DFT results

Crystal  Symmetry  System  Method  Result  measured
trigonal Li2Ba3ZrP4O16  P3  -  r²SCAN  K_0 52 GPa  -
tetragonal SnHgCs2Se4  I-42m  -  DD-r2SCANH with spin-orbit coupling  calculated energy band gap 2.8 eV  -
KNa4Ca4(AsO4)4F  P1  -  r²SCAN  calculated energy band gap 4.6 eV  -
tetragonal WFe2O6  P4_2/mnm  -  r2SCAN+U, with HSE06's ε∞  ε(0) 44  -
hexagonal Nb5N6  P6_3/mcm  -  GGA-PBEsol  K_0 294 GPa  -
trigonal Zr5N4  P-3m1  -  r2SCAN+D4  K_0 220 GPa  -
CsCd2AlTe4  P3121  -  r²SCAN  formation energy from the elements -0.7 eV per atom  -
trigonal ordered Ge0.75Si0.25O2  P3_2  -  r²SCAN  modulus of rigidity 31 GPa; Young's modulus 75 GPa  -
CrIr2V3O12  Imm2  -  r2SCAN+U  volumetric mass density 5.97 g/cm3; E_compound − E_competing phases 48 meV per atom  -
orthorhombic Al4Pt  Cmmm  -  r²SCAN  charge-current spin polarization P_j (majority spin positive) 0.00 %; ħω_p (minimum over directions) 5.39 eV; maximum directional plasma frequency ω_p,max 6.84 eV; resistivity–mean free path product 13.0 10⁻¹⁶ Ω m²; minimum ρλ over the transport axes 10.6 10⁻¹⁶ Ω m²; highest ρλ among the transport axes 15.3 10⁻¹⁶ Ω m²  -
K2NiP2  Cmcm  -  a fit to the RPA's screening (on r2SCAN's bands)  inverse screening length μ 1.16 Å⁻¹  -
orthorhombic ordered In0.5Ga0.5N  Pna2_1  -  r2SCAN+rVV10  mean atomic volume 13 Å³ per atom  -
monoclinic GeO2  C2/c  -  B3LYP  calculated energy band gap 5.2 eV  GeO2 (rutile, P42/mnm): band gap = 4.68 eV
AcCoC2  P41  -  HSE  calculated energy band gap 0.6 eV  -
Hg2S2O7  C2  -  r2SCAN+D4  volumetric mass density 6.01 g/cm3; E_compound − E_competing phases 15 meV per atom  -
Ta6O  P-1  -  r²SCAN  K_0 227 GPa  -
tetragonal InBeHgAgTe4  I-4  -  G0W0 with spin-orbit coupling  calculated energy band gap 0.9 eV  -
L21 AlTiRu2  -  spin-orbit: if heavy  r2SCAN with the coupling to phonons  linear specific heat coefficient γ_el (r2SCAN, incl. any SOC correction) 12.41 mJ/(mol K²)  -
trigonal ScYO2S  P3m1  -  r²SCAN  modulus of rigidity 71 GPa; Young's modulus 181 GPa  -
trigonal Nb9Ge2Sb (01-12)  P-3c1  -  r²SCAN  γ_surf 2.1 J/m^2  -
orthorhombic ordered BeTe0.8Se0.2  Imm2  temperature: 300  Boltzmann equation in r2SCAN+rVV10  mean phonon thermal conductivity κ_ph at room temperature calculated using r2SCAN with van der Waals corrections 40.4 W/(m K); 300 K lattice thermal conductivity (LTC) in the lowest-κ direction from r2SCAN Boltzmann transport calculations 32.81 W/(m K); ratio of κ_L in the most conductive direction to that in the least conductive at room temperature (Boltzmann transport, r²SCAN) 1.54; mean relative spectral width of the phonon modes at room temperature from Boltzmann transport theory at the r²SCAN level 0.27 %; off-diagonal share of the lattice thermal conductivity at room temperature from r2SCAN Boltzmann transport 0.50 %  -
orthorhombic InZn2AsSe2  Imm2  -  DD-r2SCANH with spin-orbit coupling  calculated energy band gap 1.6 eV  -
orthorhombic InSr  Fdd2  -  r²SCAN  formation energy from the elements -0.6 eV per atom  -
2H delafossite AlAuO2 (10-10)  -  -  r²SCAN  γ_surf 1.1 J/m^2  -
orthorhombic Ag8Ba  Cmmm  -  r²SCAN  volumetric mass density 8.54 g/cm3; E_compound − E_competing phases 120 meV per atom; cohesive energy (E_coh) 2.77 eV per atom; density of states at the Fermi energy 0.35 per eV per atom  -
pyrochlore Ti2Gd2O7 (211)  -  -  r²SCAN  γ_surf 1.6 J/m^2  -
α-PbO  P4/nmm  (001) surface  r2SCAN+rVV10  ionization energy 4.4 eV  -
trigonal Cu3Li4Ge2C6  P321  spin-orbit: if heavy  r²SCAN  electrical resistivity due to phonon scattering at room temperature along the least resistive direction 10.76 micro-ohm cm; ratio of the largest to the smallest principal resistivity 451.48; electrical resistivity due to phonon scattering at 77 K in the Ziman approximation, using r2SCAN with any correction for spin-orbit interaction 3.34 micro-ohm cm; (1/ρ)(dρ/dT) of the phonon-limited resistivity at room temperature in r2SCAN with any SOC correction 0.355 % per K; Drude relaxation time at room temperature (r2SCAN, with any spin-orbit correction) 22.0 fs; unscreened plasma frequency (r2SCAN, spin-orbit corrected where applicable) 3.71 eV  -
monoclinic SbTe2  C2/m  -  r2SCAN+rVV10  volumetric mass density 6.12 g/cm3; E_compound − E_competing phases 26 meV per atom; cohesive energy (E_coh) 2.68 eV per atom  -
Gd2CoIrB4  Pmn21  -  r2SCAN+rVV10  maximum local magnetic moment 6.99 μB; magnetization 0.00 T  -
LiMnIr6  Fm-3m  -  r²SCAN  total magnetic moment per atom 0.0 μB/atom  -
trigonal Tl2Sb3AsO12  P312  -  r2SCAN+rVV10  total magnetic moment per atom 0.0 μB/atom  -